Calculated properties

Our DFT code (PBE-D4) run on Zr site in the OFF silica framework with 2 Ge finished: binding of H2O = 70.7 kJ/mol, binding of CH3CN = 97.4 kJ/mol, density = 1.71 g/cm³, largest sphere that passes = 6.0 Å
r2SCAN+rVV10 run on NaCa3N [P63/mmc, no. 194] finished: net moment = 0.00 μB per atom
G₀W₀@r2SCAN run on rubidium aluminate [Fd-3m, no. 227] finished: least direct gap by G0W0 from r2SCAN = 6.58 eV, excess of the least direct gap over the band gap by G0W0 from r2SCAN = 0.00 eV
r2SCAN+rVV10 run on Li2SnPoO6 [R3] finished: density = 6.67 g/cm³, energy above competing phases = 40 meV/atom, cohesive energy = 4.21 eV/atom
HSE06 run on K3CuO2 [I4/mmm, no. 139] finished: computed band gap = 2.77 eV
r2SCAN run on HfPt2 [I4/mmm, no. 139] finished: density = 18.40 g/cm³, energy above competing phases = 63 meV/atom, states at Fermi level = 0.49 per eV per atom
r2SCAN run on NdLuO2Se (100) surface [Pnnm, no. 58] finished: surface energy = 1.03 J/m²
r2SCAN+rVV10 run on Mg2RuH6 [Fm-3m, no. 225] finished: energy of formation = -0.41 eV per atom
r2SCAN+rVV10 run on CsRbCu4O3 [C2/m, no. 12], no spin finished: volume = 20.7 Å³ per atom
r2SCAN+rVV10 run on magnesium indium selenide [I-4, no. 82] finished: energy of formation = -0.91 eV per atom
BEEF-vdW run on SrTbAl4 [R-3m, no. 166] finished: energy of formation = -0.39 eV per atom
HSE (33% exact exchange) with PBEsol spin-orbit shift run on ZnTe with dopant densities of 10^18.62 cm⁻³ for As and 10^18.5 cm⁻³ for Al after growth at 1000 °C with anion share 0.66 finished: acceptor level = 0.0481 eV
the learned potential PET-MAD (on structures that it relaxed and DFT didn't) run on KNaHgO2 [P4/nmm, no. 129], ion: Na, by: vacancy finished: migration barrier for Na by vacancies, by a learned potential = 0.36 eV
r2SCAN run on orthorhombic sodium hydroxide finished: net moment = 0.00 μB per atom
optB86b-vdW run on ZrTeSe [P3m1] finished: density = 5.86 g/cm³, energy above competing phases = 10 meV/atom, states at Fermi level = 0.27 per eV per atom
r2SCAN+rVV10 run on YBCl [P-3m1] finished: density = 4.17 g/cm³, energy above competing phases = 46 meV/atom, cohesive energy = 5.52 eV/atom, states at Fermi level = 0.28 per eV per atom
r2SCAN run on Li2SnS3 [C2/c] finished: electronic permittivity by r2SCAN = 6.23
r2SCAN run on CaPaRu2 [Fm-3m] finished: energy of formation = -0.19 eV per atom
r2SCAN, against HSE06's band edges run on Er2CdS4 spinel, H_i (remark: 4f levels left out) finished: defect's deepest level, from the nearer band edge = 0.08 eV, defect's donor level, below the conduction-band bottom = 0.08 eV, interstitial hydrogen's acceptor level above the valence-band top = 1.93 eV
r2SCAN run on sodium bromate [P213, no. 198] finished: density = 3.38 g/cm³, energy above competing phases = 127 meV/atom, cohesive energy = 2.80 eV/atom [expt.: density = 3.339 g/cm³ (cubic, X-ray density)]
r2SCAN run on FeCoNi2P2 [P21/m, no. 11] finished: net moment = 0.20 μB per atom
r2SCAN+U run on β-manganese dioxide [P42/mnm, no. 136], V_O[0], O-rich finished: defect formation energy = 2.73 eV
r2SCAN run on Hf8Cu16Si16H [Cm], no spin finished: energy of formation = -0.35 eV per atom
r2SCAN+rVV10 run on Pt3Pb2 [P-3m1, no. 164] finished: energy of formation = -0.11 eV per atom
r2SCAN run on CsNiAs [Pnma] (remark: the magnetic order is undecided) finished: largest atomic moment = 0.29 μB, magnetisation = 0.00 T, size of the spin polarisation at Fermi level = 0.0 %, lead of parallel spins over the best other order = -1 meV per magnetic atom
HSE06 run on Li8HgCd3Cl16 [Pmmm] finished: computed band gap = 4.35 eV
VASP (PBEsol, Makov-Payne) run on Ge in Al37Ga11N48 finished: (+/−) depth = -0.0308 eV, correlation energy U = 0.163 eV, optical ionisation energy = 1.54 eV
r2SCAN run on YAlSi [Cmcm, no. 63] finished: density = 4.07 g/cm³, energy above competing phases = -10 meV/atom, cohesive energy = 4.79 eV/atom, states at Fermi level = 0.28 per eV per atom
r2SCAN run on TlCdZrF7 [Cmcm, no. 63] finished: energy of formation = -3.19 eV per atom
RPBE run on Mn4Ni5Sb4 [P-43m], (110) surface finished: adsorption energy of C by RPBE = 1.96 eV, adsorption energy of O by RPBE = -0.23 eV, adsorption energy of C less that of O by RPBE = 2.19 eV
r2SCAN run on SrThN2 [R-3m, no. 166] finished: mean surface energy of the equilibrium shape = 0.74 J/m², share of the equilibrium shape on its main form of face = 100 %, flatness of the equilibrium shape = 1, elongation of the equilibrium shape = 1, sphericity of the equilibrium shape = 0.81, formation energy of a 5 nm particle = -1.409 eV per atom
PBE run on Pa3O4N2Cl [R-3m] finished: energy of formation = -2.85 eV per atom